Computed values

Crystal; Theory; Remark; Result
tetragonal AlInAs2(112) [zincblende (110)]/hexagonal MoS2(0001) junction; r2SCAN+rVV10; -; "work of separation 0.253 J/m²; shortest distance across 3.30 Å; interface dipole -0.120 eV"
fcc Pt(110)/orthorhombic YSi(010) junction; r2SCAN+rVV10; -; "work of separation 4.97 J/m²; shortest distance across 2.34 Å; contact potential 2.94 eV"
cubic BN(110)/tetragonal CdGeAs2(101) junction; r2SCAN+rVV10; -; "work of separation 0.338 J/m²; shortest distance across 2.22 Å; interface dipole 0.458 eV"
β-PbF2(110)/cubic BaZrO3(110) junction; r2SCAN+rVV10; -; "work of separation 1.53 J/m²; shortest distance across 2.18 Å; interface dipole -0.350 eV"
hexagonal Ti(0001)/hexagonal AlN(10-10) junction; r2SCAN+rVV10; this method failed a lab check: work of separation; work of separation 3.10 J/m²
zircon-type TaBO4(100)/cubic TlBr(110) junction; r2SCAN+rVV10; -; "work of separation 0.956 J/m²; shortest distance across 2.44 Å; interface dipole 1.01 eV"
tetragonal CoGa3(100)/hexagonal Mg(10-11) junction; r2SCAN+rVV10; -; "work of separation 1.95 J/m²; shortest distance across 2.55 Å; contact potential 0.476 eV"
cubic SrN2O6(110)/chalcopyrite AgAlTe2(110) junction; r2SCAN+rVV10; -; "work of separation 0.336 J/m²; shortest distance across 1.89 Å; interface dipole -0.806 eV"
Mo(110) bonded to Ti-terminated Ti2GaC(0001); r2SCAN+rVV10; -; "work of separation 4.97 J/m²; work of adhesion (at most twice the metal's surface energy) 4.97 J/m²; contact angle 61.7 degrees; spacing 2.43 Å"
C2/c Bi2Se3O10(100) on Amm2 SrNb6O16(010); r2SCAN+rVV10; -; "work of separation 0.636 J/m²; shortest distance across 2.11 Å; interface dipole -0.292 eV"
cubic Ba2MgWO6(100)/tetragonal BaTiO3(100) junction; r2SCAN+rVV10; -; "work of separation 2.92 J/m²; shortest distance across 1.84 Å; interface dipole -2.86 eV"
Rh(001) bonded to brookite-structured TiO2(110); r2SCAN+rVV10; this method failed a lab check: a work of adhesion's change between two substrates; "work of separation 1.65 J/m²; work of adhesion (at most twice the metal's surface energy) 1.65 J/m²; contact angle 118 degrees"